Simulation summary

With HSE06, we obtain for a (010) film of Al2Si2O7 (about 12 Å thick (on the ordered crystal's own axes)) a computed band gap of 6.4 eV.

Calculations on intermetallic Nb<sub>5</sub>VIrAu (Pmm2) with PET-OMat-S (machine-learned potential) yield a volume of 17 Å³/atom.

With HSE06, we obtain for intermetallic Ir<sub>2</sub>Sn<sub>3</sub>(100) (C2/c) (slab thickness = 9.9 Å) a computed band gap of 0.0 eV.

Calculations on the Pd<sub>In</sub> defect in chalcopyrite CuInSe<sub>2</sub> (I-42d) (1 out of 8) with PBEsol yield a computed gap between filled and empty levels of 0.000 eV.